Calculated properties

GW (G0W0 from r²SCAN) run on Zr2ON2 in No. 12, start: r²SCAN finished: calculated band-gap energy = 2.91 eV
HSE06 run on CuMg2GaS4 in I-42m finished: calculated band-gap energy = 3.00 eV
r²SCAN+rVV10 run on Ba4As4Se11 in No. 58 finished: calculated band-gap energy = 1.14 eV
HSE06 run on Bi6O8S in No. 12 finished: calculated band-gap energy = 1.78 eV